V2C (Pbcn) was studied in LDA, where its shear modulus equals 133 GPa and its Young's modulus equals 344 GPa.
an IrZrSi(013) slab (No. 62) was studied in r2SCAN, where its surface energy equals 2.28 J/m2.
Within r2SCAN+rVV10, Hf4N5 (No. 87) is found to have a magnetic moment of 0.00 μB/atom.
Within r2SCAN, Sm4Cu5P7 (I-42m) (remark: 4f levels left out) is found to have a computed band gap of 0.00 eV.